{"compound": "C21H14BrClN2", "space_group": "P-1", "system": "self-trapped hole", "method": "r2SCAN+rVV10", "stabilisation energy of the self-trapped state [eV]": 0.10, "trap level above the valence band edge [eV]": 0.26, "lattice deformation energy [eV]": 0.16}
{"compound": "Al3O3N", "space_group": "R-3m", "system": "self-trapped electron", "method": "r²SCAN", "remark": "no self-trapped carrier was found", "stabilisation energy of the self-trapped state [eV]": 0.00}
{"compound": "orthorhombic Bi4Se3S3", "space_group": "No. 26", "system": "self-trapped electron", "method": "r2SCAN+rVV10", "remark": "no self-trapped carrier was found", "stabilisation energy of the self-trapped state [eV]": 0.00}
{"compound": "ZnSc2S4 thiospinel", "system": "self-trapped hole", "method": "r²SCAN", "remark": "no self-trapped carrier was found", "stabilisation energy of the self-trapped state [eV]": 0.00}
{"compound": "tetragonal YOF", "space_group": "No. 129", "system": "self-trapped electron", "method": "r²SCAN", "remark": "the carrier may be free", "stabilisation energy of the self-trapped state [eV]": 0.66, "trap level below the conduction band edge [eV]": 2.26, "lattice deformation energy [eV]": 1.60}
{"compound": "CdO", "space_group": "Fm-3m", "system": "self-trapped electron", "method": "r²SCAN", "remark": "no self-trapped carrier was found", "stabilisation energy of the self-trapped state [eV]": 0.00}
{"compound": "trigonal BaGaSnH", "space_group": "No. 156", "system": "self-trapped electron", "method": "r²SCAN", "remark": "no self-trapped carrier was found", "stabilisation energy of the self-trapped state [eV]": 0.00}
{"compound": "monoclinic LaB3O6", "space_group": "No. 15", "system": "self-trapped hole", "method": "r²SCAN", "stabilisation energy of the self-trapped state [eV]": 0.64, "trap level above the valence band edge [eV]": 1.94, "lattice deformation energy [eV]": 1.30, "hopping energy barrier E_hop [eV]": 0.28}